Computed values

## Li2Ni31O32 in R-3m
DFT (r2SCAN) results
average volume per atom: 9.0 Å^3/atom

## PbGe2O6 in P-31m
DFT (r2SCAN) results
average volume per atom: 10.8 Å^3/atom

## Pt8Cu in I4/mmm
DFT (r2SCAN) results
average volume per atom: 14.9 Å^3/atom

## ZnAl3GeN5 in Cm
BEEF-vdW results
average volume per atom: 11.1 Å^3/atom